* Mg6PtAg2(10-11) surface (space group No. 164), 14.7 Å film: hybrid DFT (HSE06) calculated electronic band gap 0.00 eV
* Ni2PtF8(1 0 0) surface (space group No. 12), 9.2 Å film: DFT (r2SCAN) (remark: not the ground state) ionization potential 7.39 eV
* Hf2ZrCN2 (space group No. 71): DFT (r2SCAN) length of lattice vector a 3.241 Å, b-axis lattice constant 4.578 Å, c-axis lattice parameter 9.758 Å, density ρ 11.20 g/cc, average nearest-neighbor distance 2.282 Å, minimum atomic pair distance r_min 2.275 Å
* Pt2S2SeTe (space group No. 10), neutral Pt-on-Te antisite defect, 24-atom cell: hybrid DFT (HSE06) density of states within about 0.4 eV of the Fermi energy 0.056 states/eV per atom
* Ga3BP4 (space group No. 115), Zn replacing Ga (site 2 of 2), 1 in 12: GAM calculated widest gap in the density of states around EF 0.750 eV, calculated HOMO-LUMO gap 0.000 eV
* Ba2HfS4 (space group No. 11), neutral S-site vacancy (site 3 of 3), 28-atom cell: DFT (LDA) calculated widest gap in the density of states around EF 2.082 eV, calculated HOMO-LUMO gap 0.449 eV
* WMoSe3Te (space group No. 164), Bi replacing Te, 1 in 8: r2SCAN+rVV10 energy of substitution 1.56 eV
* ordered InP0.5Sb0.5 (space group No. 156), neutral Sb-site vacancy (site 2 of 3), 36-atom cell, from the pure elements: DFT (LDA) (remark: doubtful: it includes the strain energy of another functional's geometry) defect formation energy 1.96 eV
* LaFI2, Bi substituting for La in a sheet, 1 in 9: hybrid DFT (HSE06) ionization potential 7.19 eV
* La7RuPt4 (space group No. 8), neutral Pt-on-La antisite defect (site 6 of 7), 36-atom cell: DFT (PBEsol) density of states within about 0.4 eV of the Fermi energy 0.688 states/eV per atom
* Ba3Sr3Ir3Al2Ga (space group No. 8): DFT (PBEsol) formation energy per atom -0.39 eV per atom
* BaYAgS2Se (space group No. 63), Sb replacing Se, 1 in 6: DFT (PBEsol) energy of substitution 2.82 eV
* ordered MgS0.2Se0.8 (space group No. 82): DFT (r2SCAN) Voigt–Reuss–Hill shear modulus 18.25 GPa, modulus of elasticity (Hill average) 48.98 GPa, stiffness matrix element C11 71.36 GPa, stiffness matrix element C12 38.87 GPa, stiffness matrix element C13 44.99 GPa, stiffness matrix element C33 65.19 GPa
* VW3Cr4 (space group P4/mmm), (110) surface, 10.5 Å film: SevenNet-l3i5 (machine-learned potential) γ_surf 3.50 J/m²
* SnHgS2(11-20) surface (space group No. 166), 5.4 Å film: DFT (r2SCAN) ionization potential 5.58 eV
* Y2Pd3AgAl4 (space group P-4m2), neutral Al vacancy (site 2 of 3), 30-atom cell: hybrid DFT (HSE06) density of states within about 0.4 eV of the Fermi energy 0.477 states/eV per atom